First-principles data

Q: What does r2SCAN give for NaMo2S4 [C2/m]?
A: The ratio of the second-largest to the largest principal plasma energy is 0.22, the average interband ε2 from 800 to 2500 nm is 3.9, the volume-normalized absorption cross-section of a small spherical particle in water, averaged over λ = 700–1350 nm is 3.3 μm² per μm³ and the volume-normalized absorption cross-section of a small spherical particle in water, averaged over λ = 400–700 nm is 5.2 μm² per μm³.

Q: What does r2SCAN give for hexagonal calcium copper silicide (CaCuSi) [P6_3/mmc]?
A: The ratio of the second-largest to the largest principal plasma energy is 1.

Task: estimate the r2SCAN result for orthorhombic lithium antimonide (Li2Sb) [Pmmn].
Answer: ratio of the second-largest to the largest principal plasma energy 0.33

Q: What does r2SCAN give for trigonal nickel beryllium silicide (Ni3Be2Si4) [P-3m1]?
A: The ratio of the second-largest to the largest principal plasma energy is 1.

Q: What does r2SCAN give for orthorhombic lithium strontium silicide (Li2SrSi) [Pmmn] (remark: only rough, in a semimetal)?
A: The ratio of the second-largest to the largest principal plasma energy is 0.76.

Q: What does r²SCAN+rVV10 give for Cu3Te2Se [Pmmn]?
A: The ratio of the second-largest to the largest principal plasma energy is 0.72.

Q: What does PBEsol give for orthorhombic tantalum rhenium phosphide (TaReP) [Pnma] (wavelength: 633, thickness: 10)?
A: The ratio of the second-largest to the largest principal plasma energy is 0.95, the reflectance at 633 nm is 53 %, the −ε1/ε2 at 633 nm is 0.00, the color coordinate L* is 76, the colour coordinate a* is 2 and the b* color value (+ yellow, − blue) is -2.

Q: What does r²SCAN+rVV10 give for hexagonal indium tin tantalum sulfide (InSn5Ta2S4) [P-6m2]?
A: The ratio of the second-largest to the largest principal plasma energy is 1.

Task: estimate the r²SCAN+rVV10 result for trigonal sodium indium sulfide (Na7InS3) [P-3m1].
Answer: ratio of the second-largest to the largest principal plasma energy 1

Task: estimate the r2SCAN result for cubic BaAu intermetallic [Pm-3m].
Answer: ratio of the second-largest to the largest principal plasma energy 1

Q: What does r²SCAN+rVV10 give for BeAs [F-43m]?
A: The ratio of the second-largest to the largest principal plasma energy is 1.

Q: What does r2SCAN give for cubic ordered AuGa0.5Al1.5 [Pn-3m]?
A: The ratio of the second-largest to the largest principal plasma energy is 1.